First-principles data

the bimolecular gas-phase exchange Ni(C2H5)Cl + Zn(C2H5)2 → Ni(C2H5)2 + Zn(C2H5)Cl was studied in PW6B95-D3(BJ)//ωB97X-D3(BJ) (remark: not checked against measurements), where its reaction enthalpy at 298 K equals -39.2 kJ/mol.
Within HSE06 band edges on the r2SCAN+rVV10 line-up, (0001)-oriented wurtzite AlN between shorted (111)-oriented platinum electrodes (8 cation planes thick, fcc Pt strained to fit the film, abrupt single-domain model, with 1/3 N added for each outermost cation at its top interface, polarized toward the top interface) (remark: this method missed its lab check; an electrode reconstructed) is found to have an electron barrier (interface that the polarization points away from) of 3.58 eV, an electron barrier (interface that the polarization points toward) of 3.11 eV, a hole barrier (interface that the polarization points away from) of 2.08 eV and a hole barrier (interface that the polarization points toward) of 2.55 eV.